Simulation summary

r2SCAN+rVV10 run on glassy 84.5ZnO-7In2O3-8.6MgO (mol%) (remark: a learned potential made the glass) finished: electronic dielectric constant = 4.27, static dielectric constant = 12.2
r2SCAN+rVV10 run on glassy 71.8SiO2-17.6B2O3-10.6ZrO2 (mol%) (remark: a learned potential made the glass) finished: electronic dielectric constant = 2.28, static dielectric constant = 4.28
r2SCAN+rVV10 run on amorphous As26Te50Se24 (remark: a learned potential made the glass) finished: electronic dielectric constant = 14.2, static dielectric constant = 25.5
r2SCAN+rVV10 run on amorphous Hf90Al5La5 oxynitride with 50% N (remark: a learned potential made the glass) finished: electronic dielectric constant = 5.85, static dielectric constant = 24.2
r2SCAN+rVV10 run on amorphous La59Ti41 oxide (remark: a learned potential made the glass) finished: electronic dielectric constant = 4.53, static dielectric constant = 25.4
r2SCAN+rVV10 run on glassy As45S55 (remark: a learned potential made the glass) finished: electronic dielectric constant = 6.45, static dielectric constant = 10.1
r2SCAN+rVV10 run on glassy 66Ga2O3-34In2O3 (mol%) (remark: a learned potential made the glass) finished: electronic dielectric constant = 3.91, static dielectric constant = 13.3
r2SCAN+rVV10 run on amorphous Hf59Si41 oxynitride with 33% N (remark: a learned potential made the glass) finished: electronic dielectric constant = 4.25, static dielectric constant = 14.6
r2SCAN+rVV10 run on amorphous Si51B34Ge15 oxide (remark: a learned potential made the glass; the cells have voids) finished: electronic dielectric constant = 2.18, static dielectric constant = 3.80
r2SCAN+rVV10 run on glassy Si30Ge12Te58 (remark: a learned potential made the glass) finished: electronic dielectric constant = 10.5, static dielectric constant = 13.6
r2SCAN+rVV10 run on glassy As42Ge13Te25Se20 (remark: a learned potential made the glass) finished: electronic dielectric constant = 12.5, static dielectric constant = 18.5
r2SCAN+rVV10 run on amorphous Al66La34 oxide (remark: a learned potential made the glass) finished: electronic dielectric constant = 3.39, static dielectric constant = 15.9
r2SCAN+rVV10 run on amorphous Si57K30B13 oxide (remark: a learned potential made the glass) finished: electronic dielectric constant = 2.14, static dielectric constant = 5.55
r2SCAN+rVV10 run on glassy Si0.66Al0.34O0.563N0.845 (remark: a learned potential made the glass) finished: electronic dielectric constant = 3.48, static dielectric constant = 8.44
r2SCAN+rVV10 run on glassy Hf0.85Al0.15O1.573N0.235 (remark: a learned potential made the glass) finished: electronic dielectric constant = 4.56, static dielectric constant = 20.7
r2SCAN+rVV10 run on an amorphous solid of 14.7% Na2O, 16.2% K2O, 18.4% BaO, 50.7% P2O5 by moles (remark: a learned potential made the glass) finished: electronic dielectric constant = 2.35, static dielectric constant = 6.90
r2SCAN+rVV10 run on glassy 80.4HfO2-13.8TiO2-5.8La2O3 (mol%) (remark: a learned potential made the glass) finished: electronic dielectric constant = 4.53, static dielectric constant = 21.5
r2SCAN+rVV10 run on glassy 60HfO2-28.9ZrO2-8.3Al2O3-2.8La2O3 (mol%) (remark: a learned potential made the glass) finished: electronic dielectric constant = 4.24, static dielectric constant = 18.8
r2SCAN+rVV10 run on amorphous In50Hf27Si17Ge6 oxide (remark: a learned potential made the glass) finished: electronic dielectric constant = 3.86, static dielectric constant = 14.4
r2SCAN+rVV10 run on glassy Si47N43O10 (mass density 2.877 g cm⁻³) (remark: a learned potential made the glass) finished: electronic dielectric constant = 5.02, static dielectric constant = 9.78
r2SCAN+rVV10 run on glassy 54.7Ta2O5-16.2Al2O3-29.1HfO2 (mol%) (remark: a learned potential made the glass) finished: electronic dielectric constant = 4.01, static dielectric constant = 17.0
r2SCAN+rVV10 run on glassy 35.2Ta2O5-59.2TiO2-5.6Nb2O5 (mol%) (remark: a learned potential made the glass) finished: electronic dielectric constant = 4.75, static dielectric constant = 24.1
r2SCAN+rVV10 run on glassy 40.9Al2O3-16.5Lu2O3-28.3HfO2-14.2SiO2 (mol%) (remark: a learned potential made the glass) finished: electronic dielectric constant = 3.28, static dielectric constant = 11.8
r2SCAN+rVV10 run on glassy 88.9HfO2-11.1La2O3 (mol%) (remark: a learned potential made the glass) finished: electronic dielectric constant = 4.30, static dielectric constant = 21.2